Compound & Symmetry & Case & Theory & Surface energy σ [J m-2] \\
\hline
cubic LaScF$_6$ (100) & Fm$\bar{3}$m, cubic & top layer F, then LaScF$_4$ & r2SCAN meta-GGA & 0.60 \\